Calculated properties

An In atom (with a share of the trapped electrons; neighbours O at 2.10, 2.17 and 2.23 Å; nearest metal Zn at 2.71 Å; 3.84 Å from the defect) at interstitial H (charge -1; as a hydroxyl; nearest metals Zn at 2.4 Å, Zn at 2.4 Å, Zn at 2.5 Å, In at 2.5 Å and In at 3.1 Å) in amorphous In-Zn oxide (In:Zn = 5:1) was studied in r2SCAN ΔSCF (remark: not checked against measurements; a learned potential made the glass; metals trap two of the electrons, and in HSE06 such forms are almost never as stable as charge +1; includes a lasting rearrangement of the glass; without the cell's charged background, about 0.2 eV higher per unit of positive charge), where its ΔBE(In 3d) relative to the In mean in the defect-free film equals -0.09 eV. Within r2SCAN+rVV10, a free-standing (0001) film of 6 cation layers cut from wurtzite (P63mc) ZnO (2×2 cell, with 1 × (NH2⁻ added on the positive face and H⁺ added on the negative face) per 36 Å² cell) (remark: not checked against measurements) is found to have a cation interlayer distance d_1,2, counted from the positive polar face of 2.491 Å, a cation interlayer distance d_2,3, counted from the positive polar face of 2.548 Å, a cation interlayer distance d_3,4, counted from the positive polar face of 2.542 Å, a cation interlayer distance d_4,5, counted from the positive polar face of 2.545 Å and a cation interlayer distance d_5,6, counted from the positive polar face of 2.552 Å. a single Co adatom on Ag(110) was studied in transition-state theory on PBEsol with r2SCAN+rVV10's prefactor (remark: the same calculation in r2SCAN+rVV10 missed its lab check on barriers; the adatom is metastable, as it's lower once it enters or rearranges the surface), where its surface-diffusion hop rate per path, lowest-barrier direction, 25 °C equals 3.8e+06 s⁻¹, its surface-diffusion hop rate per path, lowest-barrier direction, 100 °C equals 5.7e+07 s⁻¹, its surface-diffusion hop rate per path, lowest-barrier direction, 250 °C equals 1.2e+09 s⁻¹ and its surface-diffusion hop rate per path, lowest-barrier direction, 400 °C equals 6.7e+09 s⁻¹. SiMe3Cl adsorbed on graphite(0001) (adsorbed as the whole molecule, 0.77 per square nanometre) was studied in r2SCAN+rVV10 (remark: not checked against measurements), where its adsorbate binding energy E_b (more negative = stronger binding) equals -0.40 eV. Within r2SCAN meta-GGA, the calcium-scandium pair (CaGa–ScGa) in wurtzite gallium nitride (charge -1, atom: Sc with 4 N at 2.00 to 2.09 Å, part of the defect) is found to have a ground-state Bader charge of Sc of 1.85 e. Barium at the carbon position (BaC) in 4H-silicon carbide (4H structure, defect on C_h with net charge +2 and 2 unpaired electrons, carrier scattering not included, 1e20 defects per cm³, mean over crystal directions) was studied in HSE06 (partly with r2SCAN force constants) + T-matrix and Boltzmann transport (remark: the same calculation in r2SCAN missed its lab check on dopants that give free carriers; the defect's scattering is probably a little low; leaves out scattering by the defect's spin or reorientation; from a small supercell, whose images affect the defect strongly), where its 200 K lattice thermal conductivity equals 178 W/m-K, its 400 K lattice thermal conductivity equals 111 W/m-K and its 600 K lattice thermal conductivity equals 84.1 W/m-K. Within binary-encounter-Bethe (BEB) theory on Hartree-Fock orbitals with an ωB97M-V threshold, gaseous SiH3(SiMe3) (name: (trimethylsilyl)silane) (remark: this method missed its lab check) is found to have a maximum total electron-impact ionization cross section of 16.4 Å². Within HISS, an O vacancy with added F near the interface of amorphous ZrO2 on amorphous Al2O3 (5.2 Å into the amorphous Al2O3 from interface 1) (remark: one site in one model; a metastable level in HSE06; involves a charge at which the stack's own anions bond to each other; the same calculation in HSE06 missed its lab check) is found to have a thermodynamic charge-state transition energy (+3/+2) measured from the valence band top of amorphous ZrO2 of 1.30 eV. gaseous Mg(OH)(dmap) (name: (1-dimethylamino-2-propoxo)(hydroxo)magnesium) was studied in binary-encounter-Bethe (BEB) theory on Hartree-Fock orbitals with an ωB97M-V threshold (remark: not checked against measurements), where its electron-impact ionisation rate coefficient for Maxwellian electrons at kT = 2 eV equals 3.9e-16 m³/s, its electron-impact ionisation rate coefficient for Maxwellian electrons at kT = 3 eV equals 3.2e-15 m³/s, its electron-impact ionisation rate coefficient for Maxwellian electrons at kT = 5 eV equals 2.2e-14 m³/s and its electron-impact ionisation rate coefficient for Maxwellian electrons at kT = 10 eV equals 1.3e-13 m³/s. gaseous AlH3(PH3) (name: trihydrido(phosphine)aluminium) was studied in binary-encounter-Bethe (BEB) theory on G0W0 levels//ωB97X-D3(BJ) (remark: not checked against measurements), where its total cross section for ionization by electron impact at 12 eV equals 0.609 Å², its total cross section for ionization by electron impact at 15 eV equals 2.08 Å², its total cross section for ionization by electron impact at 20 eV equals 4.77 Å², its total cross section for ionization by electron impact at 30 eV equals 7.91 Å², its total cross section for ionization by electron impact at 50 eV equals 9.65 Å² and its total cross section for ionization by electron impact at 70 eV equals 9.55 Å². Within r2SCAN+rVV10, Sn_6 cluster adsorbed on Rh(111) (unreacted on the surface) (remark: this method missed its lab check; a larger cell may hold a lower, longer shape; the program warned about an electronic state; the slab's magnetism may be an artefact) is found to have a heaped or upright minus flat-lying energy difference of 1.91 eV. Substitutional Si on the P site at a perfect screw dislocation in indium phosphide [No. 216] (Burgers vector 1/2⟨110⟩, line along ⟨110⟩, core structure: glide set, reconstructed with a double period, one defect per 16.7 Å of line) was studied in r2SCAN meta-GGA (remark: this method missed its lab check in Si; the core shifts or is rebuilt, so it depends on the defects' spacing), where its binding energy to the dislocation (positive = attractive) at a Fermi level 0.25 eV above the VBM equals 1.23 eV and its binding energy to the dislocation (positive = attractive) at a Fermi level 0.93 eV above the VBM equals 0.65 eV.